crystal, symmetry, case, functional, calculated electronic band gap [eV]
Al5PAsSb3, "Imm2, orthorhombic", -, SOGGA, 0.83
KLiNb2O6, R3, -, HSE06, 5.56
Ni2CuSn, "Pmmm, orthorhombic", -, PBEsol, 0.00
AsP3, "Pm, monoclinic", "two-dimensional (2D) nanosheet, number of layers: 2", SCAN+rVV10, 1.39